crystal; space group; case; method; formation energy [eV per atom]
CaZr0.75V0.25O3; Pnma, orthorhombic; random substitutional alloy; r2SCAN+U; -3.5
AlSiP3; Pnma, orthorhombic; -; r2SCAN; -0.4
BeTe0.969S0.031; F-43m; random alloy; r2SCAN; -0.5
AlTa0.65Nb0.35O4; C2/m, monoclinic; random substitutional alloy; r2SCAN; -3.2